Simulation summary

[r²SCAN+U+rVV10] C14H20MnN2O14 (space group #2): V_zz(N) = -2.75 ×10²¹ V/m², EFG asymmetry parameter η at the N site = 0.06, modulus of the nitrogen nuclear quadrupole coupling e²Qq/h = 1.36 MHz, max. NQR freq. (N) = 1.04 MHz, V_zz(Mn) = 1.76 ×10²¹ V/m², EFG asymmetry parameter η at the Mn site = 0.92
[r2SCAN] Sr2CoPdAs4 (space group Amm2): Co–As nearest-neighbor distance = 2.34 Å, Pd–As nearest-neighbor distance = 2.51 Å, Sr–As nearest-neighbor distance = 3.19 Å
[r2SCAN] Y4Pt2O (space group #11): D(E_F) = 0.69 per eV per atom
[r2SCAN] RbCuUS4 (space group #2): 300 K effective density of valence-band states N_V = 5.6e+20 per cm³, VB1–VB2 splitting in the spin channel of the VBM = 0.00 eV, energy separation between the spin-up and spin-down valence-band maxima = 0.01 eV
[r2SCAN] YPdZnSi2 (space group #119): ⟨V_Bader⟩(Y) = 15.3 Å^3, ⟨V_Bader⟩(Pd) = 19.7 Å^3, ⟨V_Bader⟩(Zn) = 13.5 Å^3, ⟨V_Bader⟩(Si) = 17.8 Å^3
[r²SCAN+rVV10] Ba2PtSb3 (space group #69): Ba 5p orbital occupancy per atom = 6.0, normalized first moment of the occupied Ba 5p projected density of states about E_F = -13.71 eV, Pt 5d orbital occupancy per atom = 9.3, normalized first moment of the occupied Pt 5d projected density of states about E_F = -2.91 eV, Sb 5s orbital occupancy per atom = 1.7, normalized first moment of the occupied Sb 5s projected density of states about E_F = -9.36 eV
[r2SCAN] Ba6Rh2Pt (space group #162): D(E_F) = 0.51 per eV per atom
[r2SCAN] Zr4Co3Ga16 (space group #123): mean imaginary dielectric constant ε₂ due to interband transitions at wavelengths of 800 to 2500 nm = 37
[r2SCAN] La2CuGe2 (space group #12): volume per atom = 23.9 Å³/atom
[r2SCAN] Y3Al5 (space group Pnma): ⟨V_Bader⟩(Y) = 17.3 Å^3, ⟨V_Bader⟩(Al) = 24.9 Å^3
[r2SCAN] LiC2O2 (space group #12): bulk modulus divided by modulus of rigidity = 2.74, longitudinal speed of sound = 5.89 km s⁻¹, S-wave velocity V_S = 2.92 km s⁻¹, Debye sound velocity v_D = 3.28 km s⁻¹, Debye temperature = 439 K, minimum lattice contribution to the thermal conductivity = 1.3 W m-1 K-1
[r2SCAN] YPt2O4 (space group #88): Y 4d orbital occupancy per atom = 1.1, normalized first moment of the occupied Y 4d projected density of states about E_F = -4.43 eV, Pt 5d orbital occupancy per atom = 8.1, normalized first moment of the occupied Pt 5d projected density of states about E_F = -3.02 eV, O 2p orbital occupancy per atom = 4.9, normalized first moment of the occupied O 2p projected density of states about E_F = -4.21 eV